La5Pb2Sb (Pbam), no spin by r2SCAN+rVV10 → formation energy -0.85 eV per atom
CrCoP (Pnma) by DFT-r2SCAN → formation energy -0.56 eV per atom
Ga2Zn3Se6 (R3, rhombohedral), neutral Se vacancy (V_Se) by DFT-r2SCAN → change of the net moment by a vacancy 0.00 μB
Al2Cu2TeSe3(110) surface (C2, monoclinic) by r2SCAN+rVV10 → surface energy 0.60 J/m²
RhEu3 (Pnma, orthorhombic) by DFT-r2SCAN → elongation of the equilibrium shape 1.08, flatness of the equilibrium shape 1.1, mean surface energy of the equilibrium shape 0.65 J/m², formation energy of a 5 nm particle -0.172 eV per atom, sphericity of the equilibrium shape 0.96
ilmenite BiNaO3 (R-3, rhombohedral) by DFT-r2SCAN → formation energy -1.28 eV per atom
LuY7Cr8Te8O48 (P-1), (001) surface by r2SCAN+U → surface energy 1.51 J/m²
Zr3ScO (Pm-3m, cubic) by DFT-r2SCAN → density 5.90 g/cm³, energy above competing phases 147 meV/atom, cohesive energy 5.94 eV/atom, states at Fermi level 1.02 per eV per atom
Ba2LaRuO6 (C2/m) by SCAN → density 6.51 g/cm³
Al8Ge (I4/mmm), interstitial F by DFT-r2SCAN (remark: sensitive to the k-mesh) → binding energy of one added F atom 2.54 eV
NiP (Cmc2_1, orthorhombic) by RPBE → adsorption energy of C less that of O by RPBE 2.79 eV
Fe7Si4O16 (P21/c) by r2SCAN+U → bulk modulus 137 GPa
Zr2ScSb(211) surface (P4_2/mmc, tetragonal) by DFT-PBEsol → work function 3.45 eV
RuNiCe2(11-1) surface (P2_1/c, monoclinic), no spin by DFT-r2SCAN → surface energy 1.09 J/m²
PdK2Br4(111) surface (P4/mmm, tetragonal) by r2SCAN+rVV10 → adsorption energy of CO by the try's functional -0.232 eV, length of the adsorbed CO's bond 1.125 Å
Sc3SeS3 (I4132) by r2SCAN+rVV10 → theoretical band gap 0.00 eV
Bi2Tl5Au (C2/c, monoclinic) by DFT-r2SCAN → volume 30.3 Å³ per atom
Ir5Nb (Cmmm, orthorhombic) by DFT-r2SCAN → volume 14.7 Å³ per atom
Nb2BS MAX phase by r2SCAN+D4 → volume 14.1 Å³ per atom
AlHg2CuSe4 (I-42m, tetragonal) by r2SCAN+rVV10 → formation energy -0.47 eV per atom
Sr3Ge2O7 (P2_1/m, monoclinic) by DFT-HSE06 → theoretical least direct gap 4.56 eV
Al2Pt3Ir (Pmma, orthorhombic) by DFT-r2SCAN → shear modulus 110 GPa, Young's modulus 287 GPa
AlCo4Mn3 (Im-3m, cubic) by DFT-r2SCAN → density 7.79 g/cm³, energy above competing phases 41 meV/atom, cohesive energy 4.26 eV/atom, states at Fermi level 0.51 per eV per atom
Fe5Pd7 (P4/mmm), (113) surface by DFT-r2SCAN → work function 4.70 eV